Simulation summary

CaVO2 (R-3m) was studied in r2SCAN (remark: without LO-TO splitting), where its highest Γ-point phonon frequency equals 484 cm⁻¹.
Cu2Ga2Se3S (#5) was studied in r2SCAN (remark: without LO-TO splitting), where its highest Γ-point phonon frequency equals 327 cm⁻¹.
Within r2SCAN+U, CuAs2O6 (C2/m) (remark: without LO-TO splitting) is found to have a highest Γ-point phonon frequency of 754 cm⁻¹.
Within r2SCAN+U, CuV2O6 (#2) (remark: without LO-TO splitting) is found to have a highest Γ-point phonon frequency of 972 cm⁻¹.
Within HSE06, TlVO3 (#57) (remark: without LO-TO splitting) is found to have a highest Γ-point phonon frequency of 1017 cm⁻¹.
Cu2ZnSiSe2S2 (#5) was studied in r2SCAN (remark: without LO-TO splitting), where its highest Γ-point phonon frequency equals 479 cm⁻¹.
Sr2SiS4 (#11) was studied in r2SCANh (remark: without LO-TO splitting), where its highest Γ-point phonon frequency equals 552 cm⁻¹.
Within r2SCANh, Li4Ta3NbO12 (R3) (remark: without LO-TO splitting) is found to have a highest Γ-point phonon frequency of 927 cm⁻¹.